DFT results

Task: estimate the r2SCAN+rVV10 result for the etch step (*Si)SiBr3 + HBr(g) → *SiH + SiBr4(g) (HBr breaking the last Si-Si back bond; once the site has reacted with 2 HBr) on (100) silicon with a 2×1 dimer reconstruction and every dimer atom singly H-terminated (computational cell spanning 1.18 nm² in the surface plane).
Answer: Si-Br distance at the transition state (a bond that the reaction forms) 3.04 Å, Si-H distance at the transition state (a bond that the reaction forms) 2.41 Å, Br-H distance at the transition state (a bond that the reaction breaks) 1.80 Å, Si-Si distance at the transition state (a bond that the reaction breaks) 2.92 Å and lower bound on the transition state's imaginary frequency 630 cm-1